- cubic GaP, H_i-V_Ga, 0 charge state, C_3v configuration: RPBE at r²SCAN's lattice d(H–P) at the defect (64-atom host supercell, 1 k-point) 1.427 Å